Computed values

Compound; Theory; Remark; Result
Pnnm NiSb2(010) on Ia-3 Pr2O3(110); r²SCAN+rVV10; -; "shortest distance across 1.99 Å; interface dipole 1.64 eV"
ScRh on H-terminated diamond(110); r²SCAN with HSE06 band edges; this method failed its lab check; "electron barrier 4.66 eV; hole barrier 0.64 eV"
Ni(001) on SiC(10−10) (4H structure); r²SCAN+rVV10; -; spacing 1.54 Å
Sb(0001) on TiO2(110) (brookite structure); r²SCAN+rVV10; this method failed a lab check: a work of adhesion's change between two substrates; "work of separation 0.34 J/m²; work of adhesion (at most twice the metal's surface energy) 0.34 J/m²; contact angle 83 degrees"
Fm-3m InTe(111) on P63mc CdSe(0001)A; r²SCAN+rVV10; this method failed a lab check: work of separation; work of separation 0.62 J/m²
LaGaO3–YxBi1−xScO3 (x = 0.5) heterointerface, strained to Y0.5Bi0.5ScO3 (001); a dielectric-dependent hybrid + spin-orbit coupling; -; "hole barrier from the first layer into the second -0.897 eV; calculated first layer's gap 5.478 eV; calculated second layer's gap 4.198 eV"
vertical WTeS/WSSe heterostructure of monolayers; HSE06 with r²SCAN's spin-orbit shift; -; "calculated lower sheet's gap 1.904 eV; calculated upper sheet's gap 1.649 eV"
LaGa2/Ge(100) interface; r2SCAN; -; interface energy 0.18 J/m²
cubic ThN(110) on a cubic In2O3(110) substrate; r²SCAN+rVV10; this method failed a lab check: work of separation; work of separation 3.60 J/m²
I-42d CdSnAs2(110) on F-43m AlSb(110); HSE06; not checked against measurements; "valence offset (film less substrate) -0.17 eV; conduction offset (film less substrate) -1.53 eV"
W(110) on B-ended MgB2(10−14) (aluminium diboride structure); r²SCAN+rVV10; this method failed its lab check; "work of separation 3.76 J/m²; work of adhesion (at most twice the metal's surface energy) 3.76 J/m²; contact angle 92 degrees"
zinc-blende AlSb(110)/chalcopyrite AgGaTe2(110) heterojunction; r²SCAN+rVV10 with HSE06 band edges; not checked against measurements; "valence offset (film less substrate) 0.13 eV; conduction offset (film less substrate) 0.62 eV"
PbSnxTi1−xO3 (x = 0.5)–KTaO3 heterointerface, strained to KTaO3 (001); a dielectric-dependent hybrid + spin-orbit coupling; this method failed a lab check: barrier for electrons; electron barrier from the first layer into the second -0.304 eV
In0.25Al0.625Ga0.125Sb–AlSb heterointerface, strained to In0.125Ga0.875Sb (110); HSE06 + spin-orbit coupling; -; "electron barrier from the first layer into the second 0.097 eV; hole barrier from the first layer into the second 0.275 eV; calculated first layer's gap 1.166 eV; calculated second layer's gap 1.538 eV"
crystalline HfN gate on a-HfO2, with 2 interfacial O atoms per nm²; r2SCAN; "a learned potential made the glass; this method failed its lab check"; effective work function 3.553 eV
1L GaSe in contact with TiN(110); r²SCAN+rVV10 with HSE06 band edges; "the sheet didn't stay whole; this method failed a lab check: a barrier's change between two contacts, against spectra"; "electron barrier 0.893 eV; hole barrier 2.095 eV"
monoclinic BaBiO3(111) on a tetragonal AlInAs2(112) [zincblende (110)] substrate; r²SCAN+rVV10; -; "work of separation 1.79 J/m²; shortest distance across 1.74 Å; interface dipole -0.47 eV"
a-Hf0.6Si0.4O1.71N0.19/4H-SiC stack; r2SCAN; a learned potential made the glass; "insulator density 6.186 g/cm³; insulator's optical permittivity 3.382"
orthorhombic NbB(010) on a monoclinic HfO2(11-1) substrate; r²SCAN+rVV10; this method failed a lab check: work of separation; work of separation 2.39 J/m²
tetragonal InGaP2(001) [zincblende (100)]/cubic GaP(100) heterojunction, coincidence cell 2; HSE06; not checked against measurements; "valence offset (film less substrate) 0.10 eV; conduction offset (film less substrate) -0.32 eV"
Ti2Ga/BeTe(001) interface; r2SCAN; -; interface energy 0.84 J/m²
cubic MgTe2(100)/HfO2(001) (Pbca) heterojunction; r²SCAN+rVV10 with HSE06 band edges; -; "valence offset (film less substrate) 3.88 eV; conduction offset (film less substrate) -0.38 eV"
monoclinic CoGe(001) on orthorhombic Rb2Se3(010); r²SCAN+rVV10 with HSE06 band edges; this method failed a lab check: a barrier's change between two metals on one substrate; "electron barrier 0.28 eV; hole barrier 1.27 eV"
orthorhombic BaTiO3(100)/cubic PbTiO3(100) heterojunction; r²SCAN+rVV10 with HSE06 band edges; -; "valence offset (film less substrate) -0.64 eV; conduction offset (film less substrate) 0.17 eV"
largely disordered Ba3Cd gate on a-ZrO2, with 4.5 interfacial O atoms per nm²; r²SCAN with HSE06 band edges; "a learned potential made the glass; doubtful"; hole barrier 4.451 eV
Lu/AlSb(001) interface; r²SCAN with HSE06 band edges; "this method failed a lab check: a barrier's change between two contacts on one III–V crystal; this method failed a lab check: a barrier's change between two nitrides or other such compounds on Si or Ge"; "electron barrier 0.83 eV; hole barrier 0.74 eV"
rhombohedral CdCN2(01-12)/tetragonal Ba4Sb2O(001) heterojunction; r²SCAN+rVV10 with HSE06 band edges; -; "valence offset (film less substrate) -1.15 eV; conduction offset (film less substrate) 1.50 eV"
tetragonal MnGa(001) on a tetragonal CuBSe2(101) substrate; r²SCAN+rVV10; this method failed a lab check: work of separation; work of separation 2.35 J/m²
cubic InP(110)/brownmillerite Ba2In2O5(100) heterojunction; r²SCAN+rVV10 with HSE06 band edges; -; "valence offset (film less substrate) 1.39 eV; conduction offset (film less substrate) 0.59 eV"
cubic CoSi2(110) on ferroelectric orthorhombic ZrO2(110); r²SCAN+rVV10 with HSE06 band edges; this method failed a lab check: a barrier's change between two metals on one substrate; "electron barrier 1.63 eV; hole barrier 3.88 eV"
α2-Ti3Al(0001) on a cubic BaTe(100) substrate; r²SCAN+rVV10; -; "shortest distance across 2.76 Å; interface dipole 1.72 eV"
tetragonal Zr3GeO8(001) on a bcc Nb(100) substrate; r²SCAN+rVV10; this method missed its lab check; static permittivity of the film along the normal 15.7